compound  symmetry  functional  density ρ [g/cm³]  mean distance to the closest neighbouring atom [angstrom]  cell length a [angstrom]  unit-cell edge length c [angstrom]  avg. distance from Ni to its 8 NNs [angstrom]  avg. distance from Li to its 8 NNs [angstrom]
Mg2LiNi3In2  P-4m2  DFT (PBE)  6.227  2.696  4.427  6.276  2.705  2.739